PBEsol on HSE06 geometries run on Si3N4 on the polar faces of Al0.25Ga0.75N, N dangling bond (backed by two Ga and one Al) (charge +1; 0.6 Å into the Al0.25Ga0.75N from the interface at the N face (000-1) of Al0.25Ga0.75N; nearest its centre are N at 0.0 Å, Si at 1.8 Å and Al at 1.9 Å) in a stack (remark: atoms' shifts narrowly missed their lab check; one small model of the interface; the defect has rebonded away from its first site) finished: initial-state contribution to the defect-induced N 1s binding-energy shift of an atom 0.0 Å from the defect's center = 0.56 eV, initial-state contribution to the defect-induced Si 2p binding-energy shift of an atom 1.8 Å from the defect's center = 0.71 eV, initial-state contribution to the defect-induced Al 2p binding-energy shift of an atom 1.9 Å from the defect's center = 0.32 eV, initial-state contribution to the defect-induced Ga 2p binding-energy shift of an atom 2.0 Å from the defect's center = 0.44 eV, initial-state contribution to the defect-induced Ga 2p binding-energy shift of an atom 2.1 Å from the defect's center = 0.44 eV, initial-state contribution to the defect-induced N 1s binding-energy shift of an atom 2.8 Å from the defect's center = 0.32 eV